DFT-HSE06 run on CsCrS2O8 [P-3] (remark: doubtful: it includes the strain energy of another functional's geometry) finished: E_f = -1.87 eV/atom
DFT-HSE06 run on NbIr4Al [F-43m] finished: computed energy gap = 0.00 eV
DFT-PBEsol run on orthorhombic Cd4Co [#72] finished: lowest optical-branch frequency at the BZ center (negative for an imaginary mode) = 35.61 cm-1
DFT-r2SCAN run on tetragonal TiWN [#129] finished: E_f = -1.12 eV/atom
MACE-MPA-0 (machine-learned potential) run on KUCuSe3 [Cmcm] finished: cell volume per atom = 27.4 Å³ per atom
DFT-r2SCAN run on orthorhombic ordered Hf0.5Zr0.5TiAs [#63] finished: computed energy gap = 0.00 eV
DFT-r2SCAN run on orthorhombic ZrPd6Ga [#38] finished: cell volume per atom = 15.4 Å³ per atom
DFT-PBEsol run on Pb2SSe, sheet (remark: doubtful) finished: VBM depth below vacuum = 4.32 eV
DFT-PBEsol run on monoclinic Ta2IrNi8 [#12], -0.75% biaxial strain in the (001) plane finished: cell volume per atom = 11.8 Å³ per atom
DFT-HSE06 run on LaYMgAl [P4mm] finished: computed energy gap = 0.00 eV
DFT-r2SCAN run on rhombohedral Cs3K2AuAs2 [#166] finished: cell volume per atom = 36.6 Å³ per atom
N12 run on NiIn5 [I4/mcm], +1.5% biaxial strain in the (001) plane, other dimensions held finished: average DOS within approximately ±0.4 eV of the Fermi level = 0.384 states/eV per atom